DFT results

Compound, Symmetry, Method, Unit-cell parameter a [Å], b-axis lattice constant [Å], Length of lattice vector c [Å], ρ_calc [g/cm3], Mean distance to the closest neighbouring atom [Å]
HfPdGeSi, "Pmn2_1, #31", DFT (r2SCAN), 3.634, 5.758, 6.630, 9.230, 2.631